First-principles data

compound, symmetry, system, functional, remark, surface energy [J/m2]
PtPd5, C2/m, "(100) surface, 4.5 Å film", optPBE-vdW, doubtful: it includes the strain energy of another functional's geometry, 1.49
intermetallic NiCu2Sn4, No. 12, "(001) surface, 10.3 Å film", BEEF-vdW, doubtful: it includes the strain energy of another functional's geometry, 0.58